crystal  space group  case  theory  remark  result  measured
La5 P2 S4 Y1  P1  -  DFT (PBEsol)  -  formation energy from the elements -2.05 eV/atom  -
Ge4 Se3 Sn1 Te2  Cm  neutral tellurium-on-germanium antisite (Te$_{Ge}$) (site 4 of 4), 30-atom cell, from the pure elements  OFR2  doubtful: it includes the strain energy of another functional's geometry  energy of formation 1.26 eV  -
Au2 Sb1 Sn1  R-3m  (11-20) face, 14.2 Å film  DFT (PBEsol)  -  density of electronic states g(E) within roughly 0.2 eV on either side of the Fermi level 0.495 states/eV per atom  -
Al1 Ca1 Pt1  -  thin (100)-oriented layer, about 7 Å thick, with Si for the outermost Al  DFT (PBEsol)  -  density of electronic states g(E) within roughly 0.2 eV on either side of the Fermi level 0.389 states/eV per atom  -
Fr1 Li3 S2  P-3m1  -  DFT (r2SCAN)  -  median ħω of optical transitions 6.704 eV  -
Ag1 Au4 Pd4  I4/mmm  -  EAM (force field)  -  volume per atom 15.9 Å^3/atom  -
Ru4Ni3  C2/m  (001) surface, 22.8 Å film  r2SCAN+rVV10  -  density of electronic states g(E) within roughly 0.2 eV on either side of the Fermi level 1.079 states/eV per atom  -
Hf5 Se4  I4/m  neutral missing hafnium atom (v$_{Hf}$) (12-fold site), 27-atom cell, Hf-rich  PET-OMAD-S (machine-learned potential)  -  energy of formation 1.71 eV  -
Nb1 Si1 Ta1  Fmmm  molybdenum-for-tantalum substitution (Mo$_{Ta}$), 1 in 12  PET-MAD-S 1.6 (machine-learned potential)  -  substitution energy E$_{sub}$ 0.43 eV  -
Br3 Cd2 Cl1 O4 Pb4  P1  -  r2SCAN+rVV10  -  volumetric mass density 7.335 g/cm3; average nearest-neighbour interatomic distance 2.389 Å; cell length a 6.471 Å; b-axis lattice constant 7.124 Å; c-axis length 7.721 Å; average nearest-neighbor distance around Cl (CN = 2) 2.728 Å  -
CuAlTe2  I-42d  Zn substituting for Cu, 1 in 8  hybrid DFT (HSE06)  -  computed max. energy gap near E$_{F}$ 1.968 eV; computed energy gap between occupied and unoccupied states 0.000 eV  undoped CuAlTe2 (I-42d): band gap 2.06 eV (approximate)
Ge2 N4 Si1  I-42d  aluminum-for-germanium substitution (Al$_{Ge}$), 25% Al  DFT (PBEsol)  -  net spin magnetic moment per cell 1 μB; maximum local spin moment 0.100 μB  -
Nb3 Te4  P6$_{3}$/m  -  DFT (r2SCAN)  -  cell length a 10.81 Å; c-axis length 3.660 Å  a = 10.671, c = 3.647 Å
Sb2Te3  -  Pb substituting for Sb in a sheet, 5.56% Pb  hybrid DFT (HSE06)  -  computed max. energy gap near E$_{F}$ 1.055 eV; computed energy gap between occupied and unoccupied states 0.000 eV  -
Ni3PtPd3Al  C2/c  -  PBEsol+DMFT  -  maximum PM-phase persistent d-shell moment 0.489 μB; instantaneous d-shell moment (maximum over sites) 1.042 μB; m*/m$_{band}$ 2.311  -
In3 Mg2 Rh1  Pmma  neutral nitrogen interstitial (N$_{i}$), 24-atom cell, from the pure elements  WC  doubtful: it includes the strain energy of another functional's geometry  energy of formation 0.94 eV  -
Al1 Fe3 Y2  P6$_{3}$/mmc  -  r2SCAN+rVV10  -  formation energy from the elements -0.09 eV/atom  -
F2 O1 Pt1  -  selenium-for-fluorine substitution (Se$_{F}$) (2-fold site) in a sheet, 1 in 16  N12-SX  -  computed max. energy gap near E$_{F}$ 1.856 eV; computed energy gap between occupied and unoccupied states 1.856 eV; net spin magnetic moment per cell 1 μB; maximum local spin moment 0.599 μB  -
Gd1 Sn2  Cmcm  (010) face, 8.1 Å film  DFT (PBEsol)  -  density of electronic states g(E) within roughly 0.2 eV on either side of the Fermi level 0.793 states/eV per atom; spin polarization near E$_{F}$ -32.97 %; maximum local spin moment 6.835 μB  -
Ca4Rh2Zn3  C2/m  -  PBEsol+DMFT  -  maximum PM-phase persistent d-shell moment 0.021 μB; instantaneous d-shell moment (maximum over sites) 0.915 μB; m*/m$_{band}$ 1.015  -
ThCr2Si2-type RbCo$_{2}$Se$_{2}$  I4/mmm  (101) face, 11.0 Å film  hybrid DFT (HSE06)  -  maximum local spin moment 2.375 μB  -
Ag2 Sr1 Zn1  R3m  -  DFT (LDA)  -  formation energy from the elements -0.18 eV/atom  -
Ca1 Si2 Sr1 Zn2  P-3m1  (11-20) face, 6.3 Å film  DFT (PBEsol)  -  surface energy σ 1.22 J m⁻²  -
Ca1 O6 Sn1 Te1  P312  (11-20) face, 10.6 Å film  DFT (r2SCAN)  -  ionization potential (IP) 7.20 eV  -